Compound; Space group; Case; Method; Remark; Result
Ba2Mg6Ga3; P31m; neutral Mg-on-Ba antisite, 33-atom cell, from the pure elements; PBEsol; doubtful: the cell's symmetry or starting geometry may have kept it from a lower structure; formation energy 1.72 eV
In2GaN3; No. 157; neutral nitrogen vacancy defect (Vac_N) (next to 1 Ga and 3 In), periodic cell with 36 atoms; r2SCAN; -; "avg. 1NN radial relaxation around the defect (+ outward, − inward) -0.055 angstrom; maximum host-atom displacement Δr_max 0.208 angstrom"
double perovskite LiLa2RuO6; -; neutral lanthanum vacancy defect (Vac_La), 40 atoms per supercell, pure elements as reference; BEEF-vdW; "not the ground state; doubtful: it includes the strain energy of another functional's geometry"; formation energy 10.18 eV
K5RbBr6; No. 8; -; PBEsol; -; ε(0) 5.5
Pt2Pd7; No. 189; -; PET-OMAD-S (machine-learned potential); -; atomic volume 14.8 Å3/atom
Mo2CoB2(1 0 0) surface; No. 71; thickness t = 9.4 Å; LDA; -; calculated Eg 0.00 eV
LaYSb; No. 129; -; HSE06; -; bulk modulus B 61 GPa
BaSr2CrF8(1 1 0) surface; No. 2; thickness t = 10.6 Å; MS1; -; ionisation energy 4.55 eV